| formula | space group | method | result |
|---|---|---|---|
| Y2MnGa8 | P4/mmm | r2SCAN | heat of formation -0.44 eV atom⁻¹ |
| cubic double perovskite barium magnesium tungstate | - | GW (G0W0 from r2SCAN) | computed bandgap energy 4.79 eV |
| Cs3Ca2PaSe6 | C2/m | r2SCAN+rVV10 | heat of formation -1.87 eV atom⁻¹ |
| NSSb | P21/c, monoclinic | r2SCAN+rVV10 | second-order elastic constant C44 8.8 GPa; second-order elastic constant C55 8.8 GPa; second-order elastic constant C66 8.6 GPa; second-order elastic constant C15 -3.9 GPa; second-order elastic constant C25 -6.5 GPa; second-order elastic constant C35 -6.2 GPa |
| NiO6SnTa | P42nm, tetragonal | HSE06 | computed minimum vertical gap between the valence and conduction bands 1.72 eV; computed fundamental gap including spin–orbit effects 1.70 eV |
| SrPd7Bi2P2 | C2/m | r2SCAN | reflectivity for light of wavelength 450 nm 47 %; reflectivity for light of wavelength 550 nm 49 %; reflectivity for light of wavelength 633 nm 51 %; reflectivity for light of wavelength 650 nm 50 % |
| Fe3MnO16P4 | Pm, monoclinic | r2SCAN+U | computed minimum vertical gap between the valence and conduction bands 1.52 eV |
| NbSe6Ti2 | C2/m, monoclinic | r2SCAN+rVV10 | second-order elastic constant C44 30.9 GPa; second-order elastic constant C55 33.2 GPa; second-order elastic constant C66 21.8 GPa; second-order elastic constant C15 11.7 GPa; second-order elastic constant C25 7.9 GPa; second-order elastic constant C35 26.3 GPa |
| FrRb2PdF5 | P4/mbm | r2SCAN | principal component of the electric field gradient at the francium site -15.8 ×10²¹ V/m²; EFG asymmetry parameter η at the Fr site 0.00; principal component of the electric field gradient at the rubidium site -4.72 ×10²¹ V/m²; EFG asymmetry parameter η at the Rb site 0.59; abs(C_Q) for Rb 15.2 MHz; max. NQR freq. (Rb) 8.05 MHz |
| Ag2AuCa8 | C2/m, monoclinic | r2SCAN | unscreened Drude plasma frequency ħω_p 2.90 eV; lowest of the three principal unscreened plasma energies 2.65 eV; lowest plasmon excitation energy 3.88 eV; optical transparency window width ΔE above the plasmon 0.00 eV; plasmonic figure of merit −ε′/ε″ at 633 nm 1.7; solar-weighted absorptance of an optically thick sample 26 % |
| In3RuSi2Y3 | P-62m, hexagonal | r2SCAN | plasma energy 2.29 eV; Fermi velocity v_F (rms) 3.74 ×10⁵ m/s; ρ·λ 37.6 ×10⁻¹⁶ Ω m²; lowest free-carrier plasma energy 2.11 eV; highest plasma frequency ω_p in any direction 2.61 eV; resistivity scaling figure of merit ρλ for the best axis 28.5 ×10⁻¹⁶ Ω m² |
| Cs2F6Pu | P-3m1, trigonal | r2SCAN | cell volume per atom 20.7 Å^3/atom |